formula & space group & system & functional & result \\
\hline
orthorhombic CoFe₄ & #69 & +2% uniaxial strain along [010] & LDA & magnetic moment 2.4 μB per atom \\
HfZrO4 & P4/mmm & - & PET-OMat-S (machine-learned potential) & volume 11 Å³ per atom \\
thallium iodide (TlI) & - & two-dimensional crystal, +1.5% biaxial strain in its plane & rev-vdW-DF2 & electron affinity 2.8 eV \\
monoclinic Al₈C₃Si₃ & #12 & - & PBEsol & volume 15 Å³ per atom \\
MoWTe₄ & - & two-dimensional crystal, +0.8% biaxial strain in its plane & PET-OMat-S (machine-learned potential) & energy relative to the unstrained cell 1.558 meV/atom; mean in-plane stress, positive in tension 0.838 N/m \\
trigonal GaInSb₂ & #156 & +1% biaxial strain in the (0001) plane & PBEsol & energy relative to the unstrained cell 1.848 meV/atom; mean in-plane stress, positive in tension 0.973 GPa \\
orthorhombic ZrSc₂As₂Se₂ & #47 & +1.5% biaxial strain in the (010) plane & PET-OMat-S (machine-learned potential) & volume 23 Å³ per atom \\
trigonal Al₃BN₄ & #156 & - & PBEsol & formation energy -1.2 eV per atom \\